Computed values

Mg2AgGaSeO3 (Cm, #8) | LMBJ | electron effective mass 0.32 m0
Pb4H6Cl10Si4 (P-1, #2), uniaxial [100] strain of -3.6%, laterally clamped | r2SCAN+D3(BJ) (remark: doubtful) | hole effective mass (harmonic mean over directions) 4.803 m0